DFT results

Ba3Mn2S6 (barium manganese sulfide) in #139; r2SCAN+rVV10; vibrational free energy (50 K) 29 meV/atom; vibrational free energy (100 K) 25 meV/atom; vibrational free energy (200 K) 5 meV/atom; vibrational free energy (298 K) -27 meV/atom; vibrational free energy (600 K) -166 meV/atom; vibrational free energy (1000 K) -409 meV/atom
inverse spinel Mg2SnO4 in #74; r2SCAN; vibrational free energy (50 K) 72 meV/atom; vibrational free energy (100 K) 71 meV/atom; vibrational free energy (200 K) 65 meV/atom; vibrational free energy (298 K) 53 meV/atom; vibrational free energy (600 K) -21 meV/atom; vibrational free energy (1000 K) -174 meV/atom
CaPd2Si2 (calcium palladium silicide) in #139; r2SCAN; vibrational free energy (50 K) 36 meV/atom; vibrational free energy (100 K) 33 meV/atom; vibrational free energy (200 K) 17 meV/atom; vibrational free energy (298 K) -10 meV/atom; vibrational free energy (600 K) -133 meV/atom; vibrational free energy (1000 K) -356 meV/atom
CuInSiTe4 in I-4; r2SCAN+rVV10; vibrational free energy (50 K) 25 meV/atom; vibrational free energy (100 K) 18 meV/atom; vibrational free energy (200 K) -8 meV/atom; vibrational free energy (298 K) -45 meV/atom; vibrational free energy (600 K) -203 meV/atom; vibrational free energy (1000 K) -472 meV/atom
Gd3MnGaS7 in P63; r2SCAN; vibrational free energy (50 K) 35 meV/atom; vibrational free energy (100 K) 32 meV/atom; vibrational free energy (200 K) 14 meV/atom; vibrational free energy (298 K) -14 meV/atom; vibrational free energy (600 K) -141 meV/atom; vibrational free energy (1000 K) -369 meV/atom
CuMo2SbO8 in C2/c; r2SCAN; vibrational free energy (50 K) 66 meV/atom; vibrational free energy (100 K) 64 meV/atom; vibrational free energy (200 K) 54 meV/atom; vibrational free energy (298 K) 36 meV/atom; vibrational free energy (600 K) -55 meV/atom; vibrational free energy (1000 K) -230 meV/atom
C6H4KN3O3S in P212121; r2SCAN+rVV10; vibrational free energy (50 K) 165 meV/atom; vibrational free energy (100 K) 164 meV/atom; vibrational free energy (200 K) 156 meV/atom; vibrational free energy (298 K) 145 meV/atom; vibrational free energy (600 K) 85 meV/atom; vibrational free energy (1000 K) -35 meV/atom
BiSeI in #62; r2SCAN+rVV10; vibrational free energy (50 K) 16 meV/atom; vibrational free energy (100 K) 6 meV/atom; vibrational free energy (200 K) -27 meV/atom; vibrational free energy (298 K) -72 meV/atom; vibrational free energy (600 K) -254 meV/atom; vibrational free energy (1000 K) -556 meV/atom
Ni4Ta2O9 (nickel tantalum oxide) in #165; r2SCAN+U; vibrational free energy (50 K) 66 meV/atom; vibrational free energy (100 K) 65 meV/atom; vibrational free energy (200 K) 56 meV/atom; vibrational free energy (298 K) 41 meV/atom; vibrational free energy (600 K) -44 meV/atom; vibrational free energy (1000 K) -212 meV/atom
Ca3BiAs (calcium bismuth arsenide) in #59; r2SCAN+rVV10; vibrational free energy (50 K) 24 meV/atom; vibrational free energy (100 K) 19 meV/atom; vibrational free energy (200 K) -6 meV/atom; vibrational free energy (298 K) -41 meV/atom; vibrational free energy (600 K) -194 meV/atom; vibrational free energy (1000 K) -456 meV/atom
MgRuIrO6 (magnesium ruthenium iridium oxide) in #163; r2SCAN; vibrational free energy (50 K) 73 meV/atom; vibrational free energy (100 K) 72 meV/atom; vibrational free energy (200 K) 66 meV/atom; vibrational free energy (298 K) 53 meV/atom; vibrational free energy (600 K) -21 meV/atom; vibrational free energy (1000 K) -174 meV/atom
NdVO3 (neodymium vanadium oxide) in #2; r2SCAN+U; vibrational free energy (50 K) 63 meV/atom; vibrational free energy (100 K) 61 meV/atom; vibrational free energy (200 K) 52 meV/atom; vibrational free energy (298 K) 36 meV/atom; vibrational free energy (600 K) -52 meV/atom; vibrational free energy (1000 K) -224 meV/atom
BaFeF5 (barium iron fluoride) in #14; r2SCAN+U; vibrational free energy (50 K) 46 meV/atom; vibrational free energy (100 K) 43 meV/atom; vibrational free energy (200 K) 28 meV/atom; vibrational free energy (298 K) 5 meV/atom; vibrational free energy (600 K) -109 meV/atom; vibrational free energy (1000 K) -316 meV/atom
X2-Sc2SiO5; r2SCAN; vibrational free energy (50 K) 82 meV/atom; vibrational free energy (100 K) 81 meV/atom; vibrational free energy (200 K) 75 meV/atom; vibrational free energy (298 K) 62 meV/atom; vibrational free energy (600 K) -11 meV/atom; vibrational free energy (1000 K) -160 meV/atom
Li2BeSiTe4 in I-4; r2SCAN+rVV10; vibrational free energy (50 K) 40 meV/atom; vibrational free energy (100 K) 35 meV/atom; vibrational free energy (200 K) 15 meV/atom; vibrational free energy (298 K) -14 meV/atom; vibrational free energy (600 K) -144 meV/atom; vibrational free energy (1000 K) -374 meV/atom
Na3DyCl6 (sodium dysprosium chloride) in #14; r2SCAN+rVV10; vibrational free energy (50 K) 26 meV/atom; vibrational free energy (100 K) 20 meV/atom; vibrational free energy (200 K) -3 meV/atom; vibrational free energy (298 K) -38 meV/atom; vibrational free energy (600 K) -188 meV/atom; vibrational free energy (1000 K) -447 meV/atom
pyrite-type CdS2; r2SCAN; vibrational free energy (50 K) 35 meV/atom; vibrational free energy (100 K) 31 meV/atom; vibrational free energy (200 K) 11 meV/atom; vibrational free energy (298 K) -18 meV/atom; vibrational free energy (600 K) -151 meV/atom; vibrational free energy (1000 K) -386 meV/atom
KNaReH9 in Pnma; r2SCAN; vibrational free energy (50 K) 168 meV/atom; vibrational free energy (100 K) 167 meV/atom; vibrational free energy (200 K) 159 meV/atom; vibrational free energy (298 K) 147 meV/atom; vibrational free energy (600 K) 88 meV/atom; vibrational free energy (1000 K) -30 meV/atom
orthorhombic Ba2SiO4 in Pnma; r2SCAN; vibrational free energy (50 K) 65 meV/atom; vibrational free energy (100 K) 62 meV/atom; vibrational free energy (200 K) 47 meV/atom; vibrational free energy (298 K) 25 meV/atom; vibrational free energy (600 K) -79 meV/atom; vibrational free energy (1000 K) -271 meV/atom
double perovskite Ba2MgWO6 in #225; r2SCAN; vibrational free energy (50 K) 60 meV/atom; vibrational free energy (100 K) 58 meV/atom; vibrational free energy (200 K) 47 meV/atom; vibrational free energy (298 K) 28 meV/atom; vibrational free energy (600 K) -67 meV/atom; vibrational free energy (1000 K) -249 meV/atom
SiS2 in #33; r2SCAN; vibrational free energy (50 K) 56 meV/atom; vibrational free energy (100 K) 54 meV/atom; vibrational free energy (200 K) 42 meV/atom; vibrational free energy (298 K) 22 meV/atom; vibrational free energy (600 K) -78 meV/atom; vibrational free energy (1000 K) -267 meV/atom
L21 Ru2ZrSn; r2SCAN; vibrational free energy (50 K) 33 meV/atom; vibrational free energy (100 K) 30 meV/atom; vibrational free energy (200 K) 14 meV/atom; vibrational free energy (298 K) -13 meV/atom; vibrational free energy (600 K) -138 meV/atom; vibrational free energy (1000 K) -364 meV/atom
ZnMnSnO4 (zinc manganese tin oxide) in #91; r2SCAN+U; vibrational free energy (50 K) 61 meV/atom; vibrational free energy (100 K) 60 meV/atom; vibrational free energy (200 K) 50 meV/atom; vibrational free energy (298 K) 33 meV/atom; vibrational free energy (600 K) -57 meV/atom; vibrational free energy (1000 K) -232 meV/atom
Li4SrN2 (lithium strontium nitride) in #141; r2SCAN; vibrational free energy (50 K) 67 meV/atom; vibrational free energy (100 K) 66 meV/atom; vibrational free energy (200 K) 58 meV/atom; vibrational free energy (298 K) 43 meV/atom; vibrational free energy (600 K) -39 meV/atom; vibrational free energy (1000 K) -203 meV/atom